breakdown of CC(O)CO already adsorbed on iridium (100) into CCO* and CO* | optB88-vdW//rev-vdW-DF2 (remark: the same calculation in rev-vdW-DF2 missed its lab check) | activation barrier from the adsorbed reactant: 0.14 eV
reaction Ru(dmbd)(CO)3* → Ru(CH3C(CH2)C(CH2)CH2)(CO)3* + H* on Ru(10-15) precovered with 1.2 dmbd per nm², 1.69 nm² cell, dmbd: 2,3-dimethylbutadiene | rev-vdW-DF2 (remark: this method missed its lab check on clean surfaces' barriers; an adsorbed state may be short-lived) | activation barrier from the adsorbed reactant: 0.76 eV
reaction MoCp(CO)2(NO)* → Mo(cyclo[CCHCHCHCH])(CO)2(NO)* + H* on Mo(110) precovered with 9.1 NH per nm², supercell area of 1.75 nm² | rev-vdW-DF2 (remark: this method missed its lab check on clean surfaces' barriers; the layer has a lower arrangement that the search missed; the barrier may be too high, as the path starts above the reactants' lowest state) | activation barrier from the adsorbed reactant: 2.11 eV | energy of the transition state relative to the gas-phase reactant: -3.07 eV | energy of the transition state less that on the clean surface, both relative to the gas: 1.07 eV
cyclo[CH(O)CHCH2CH2CHCH]* → cyclo[CH(O)CHCHCH2CHCH]* + H* on Rh(100) | r2SCAN+rVV10//rev-vdW-DF2 (remark: the same calculation in rev-vdW-DF2 missed its lab check) | activation barrier from the adsorbed reactant: 0.18 eV